Computed values

PBEsol on HSE06 geometries gives a Sr-on-Hf substitution complexed with a Cu interstitial defect (Sr(Hf)–Cuᵢ) in monoclinic HfO₂ in No. 14 (charge 0, spin 1/2, about C1 symmetry, nucleus: Cu with 4 O at 1.90 to 1.93 Å and 2 Hf at 2.55 Å, part of the defect and with the most spin) (remark: transition-metal guests' couplings missed their lab check; the orbital term is left out, and may be large) a ⁶³Cu anisotropic hyperfine constant b (A∥ = a + 2b) of -201 MHz. r²SCAN on HSE06 geometries predicts that a Cu-on-Zn substitution complexed with a S-on-O substitution (CuZn–SO) in wurtzite ZnO (charge 0, spin 1/2, about Cs symmetry, nucleus: Cu with 3 O at 1.91 to 2.12 Å and 1 S at 2.22 Å, part of the defect and with the most spin) (remark: transition-metal guests' couplings missed their lab check; the orbital term is left out, and may be large) has a ⁶³Cu anisotropic hyperfine constant b (A∥ = a + 2b) of -206 MHz.